First-principles data

bixbyite In2O3 (Ia-3), Ga on In's site, charge +1, spin 1/2, on the In site with 6 O at a mean 2.18 Å, about C1 symmetry, nucleus: In with 6 O at 2.11 to 2.26 Å, 4.81 Å from the atom with the most spin by DD-PBE0 on HSE06 geometries (remark: the isotropic part lacks core polarization) -> ¹¹⁵In isotropic hyperfine constant -41.0 MHz, ¹¹⁵In anisotropic HF coupling A_aniso (A∥ = A_iso + 2A_aniso) 1.53 MHz
monoclinic InGaZnO4 (#10), nearest-neighbor O_i–Ga_Zn pair, Ga and Zn ordered in rows, charge 0, spin 1/2, about C1 symmetry, nucleus: In with 6 O at 2.15 to 2.23 Å, 3.49 Å from the atom with the most spin by DD-PBE0 on HSE06 geometries (remark: this charge is never the stable one; the isotropic part lacks core polarization) -> ¹¹⁵In isotropic hyperfine constant 2.63 MHz, ¹¹⁵In anisotropic HF coupling A_aniso (A∥ = A_iso + 2A_aniso) 0.35 MHz